Q: What does DFT-r2SCAN give for MnCo5Al6 (Cmmm)?
A: The V/N is 11.8 Å3/atom.

Q: What does r2SCAN+rVV10 give for C16H11BrI2Te (P-1)?
A: The V/N is 13.7 Å3/atom.

Q: What does r2SCAN+rVV10 give for Y2HgS4 (Fd-3m)?
A: The mean Bader charge on yttrium atoms is 2.03 e, the mean Bader charge on mercury atoms is 0.69 e and the mean Bader charge on sulfur atoms is -1.19 e.

Task: estimate the DFT-HSE06 result for Ba6Pb2NF (Fm-3m).
Answer: calculated electronic band gap E_g with SOC included 0.00 eV